Simulation summary

Crystal; Space group; System; Functional; Result
KTiF₂Cl₂; P4/mmm, No. 123; Ba-on-K substitution, 1 in 4; r2SCAN; "density of states within about 0.4 eV of the Fermi level 0.273 states/eV per atom; spin polarisation near the Fermi level 99.91 %; net spin moment of the cell 5 μB; largest spin moment on one atom 0.946 μB"
In3PAs2; Imm2; (100) surface, 4.3 Å film; r2SCAN; "mean distance to the nearest neighbour 2.533 Å; distance between the film's outermost nuclei 2.777 Å; shortest distance between two atoms 2.488 Å"
Ca₄Zn₂Al; R-3m, No. 166; Hg-on-Al substitution, 1 in 4; mTASK; density of states within about 0.4 eV of the Fermi level 0.533 states/eV per atom
SrAuP; Pmmm; -; PBEsol; "density of states within about 0.4 eV of the Fermi level 0.244 states/eV per atom; shear modulus (Hill average) 39.29 GPa; Young's modulus (Hill average) 99.78 GPa; Poisson's ratio (Hill average) 0.270"